Simulation summary

gallium arsenide in #216, under (110)[11̄0] shear, all other stress components relaxed by r2SCAN meta-GGA => volume change (at 42% shear strain) -5.3 %, volume change (at 45.5% shear strain) -6.4 %, volume change (at 49% shear strain) -7.6 %, volume change (at 52.5% shear strain) -9.0 %
aluminum nitride in #186, WZ, (0001)[11̄00] shear loading, other σij = 0 by r2SCAN meta-GGA => volume change (at 1.4% shear strain) 0.0 %, volume change (at 3.5% shear strain) 0.0 %, volume change (at 7% shear strain) 0.0 %, volume change (at 10.5% shear strain) -0.1 %, volume change (at 14% shear strain) -0.3 %, volume change (at 17.5% shear strain) -0.5 %
silicon in #227, pulled along [111] under a steady isostatic pressure of 8 GPa, otherwise free to deform, stress and strain zeroed after pressurization by r2SCAN meta-GGA => volume change (at 1% tensile strain) 0.6 %, volume change (at 2.5% tensile strain) 1.4 %, volume change (at 5% tensile strain) 2.8 %, volume change (at 7.5% tensile strain) 4.3 %, volume change (at 10% tensile strain) 5.9 %, volume change (at 12.5% tensile strain) 7.5 %